First-principles data

r2SCAN run on monoclinic CsPbAs (cesium lead arsenide) in Cm, monoclinic, Rb_{Cs}, substitution level 1/12 finished: calculated widest gap near the Fermi level = 0.643 eV, calculated gap between filled and empty levels = 0.643 eV
DD-r2SCANH+SOC run on monoclinic ordered Ge0.2Si0.8C in C2, monoclinic, neutral C_{Si} (3-fold site), periodic cell with 40 atoms finished: calculated widest gap near the Fermi level = 1.538 eV, calculated gap between filled and empty levels = 1.538 eV